Simulation summary

* Ga3AlAs2Sb2 (C2), neutral Ga vacancy (site 2 of 2), 32-atom cell: r2SCAN average outward displacement of the defect's nearest neighbors -0.217 Å, max. displacement of host atoms 0.429 Å
* Rh2Cr (#141): PBEsol cell length a 3.714 Å, length of lattice vector c 22.56 Å, ρ 11.01 g cm⁻³, average nearest-neighbour interatomic distance 2.614 Å, closest atom–atom distance 2.614 Å
* TcNaCl6 (#166): r2SCAN cell volume per atom 30.0 A^3/atom
* AlInAu3 (#11): PET-MAD-S 1.6 (machine-learned potential) modulus of rigidity (Hill average) 18.82 GPa, E_Hill 52.83 GPa, ν_H 0.404, polycrystalline longitudinal sound velocity 3.033 km s⁻¹, v_t (polycrystal) 1.220 km s⁻¹, θ_D^el 153.5 K
* Co8Mo (#139): r2SCAN density of states within about 0.4 eV of the Fermi energy 1.003 states/eV per atom, spin polarization near the Fermi level -28.36 %, maximum spin magnetic moment on a single atom 1.809 Bohr magnetons
* ZnMg2O3(010) surface (#40), d_slab = 4.0 Å: HISS conduction band minimum below the vacuum level 2.74 eV
* LaOH (#166), neutral vacant H site (Vac_{H}), pure-element reservoirs, 24-atom supercell: HSE06 (remark: doubtful: it includes the strain energy of another functional's geometry) E_form 1.34 eV
* NiCu3Al3 (R3m): PBEsol incompressibility 136 GPa